Calculated properties

AlB2PAs2 in Imm2, No. 44, +1.2% uniaxial strain along [010] / r2SCAN / maximum first-shell Al–neighbour separation r_max 2.444 Å / mean ε_trans -0.223 %